Simulation summary

Formula  Theory  Remark  Segregation energy, E_seg, with respect to the most stable bulk site in Ir (negative for attraction) [eV]
B diffusion along the Σ5(310)[001] STGB in fcc Ir  r²SCAN  this method missed its lab check  -1.77